Computed values

With HSE06 on r2SCAN geometries, we obtain for an O atom (neighbours Ga at 1.81 Å (which has 3 O), Zn at 1.96 Å (4 O), In at 2.20 Å (5 O); 1.99 Å from the defect) at an O vacancy (charge +1; the missing O was bonded to 3 Ga; nearest metals Ga at 1.8 Å, Ga at 2.0 Å, Ga at 2.4 Å, Ga at 2.8 Å and Zn at 3.4 Å) in amorphous InGaZnO4 cooled from the melt at 3 K/ps (remark: a learned potential made the glass; this form is never the stable one in HSE06) a Ns↑ − Ns↓ in the atom's PAW sphere of 0.004 electrons and an on-site p spin magnetisation within the PAW radius of 0.075 electrons.